Calculated properties

Q: What does r2SCAN give for the tantalum–yttrium complex (Ta_Hf–Y_Hf) in HfO2 (hafnium oxide) (Pca2_1) (remark: some electrons of Ta_Hf–Y_Hf(-3) may be the host's own)?
A: The metastable (2−/3−) level relative to the valence band maximum is 4.45 eV.

Q: What does HSE06 give for the magnesium–tungsten complex (Mg_Hf–W_Hf) in ordered Hf0.5Zr0.5O2 (Pc) (atomically ordered alloy)?
A: The metastable (3−/4−) level relative to the valence band maximum is 5.32 eV and the metastable (3−/4−) level's depth below the conduction band minimum is 0.26 eV.

Task: estimate the r2SCAN result for the carbon–niobium complex (C_O–Nb_Zr) in baddeleyite (zirconia) (remark: C_O–Nb_Zr(+7) may not be converged).
Answer: metastable (7+/6+) level relative to the valence band maximum 2.02 eV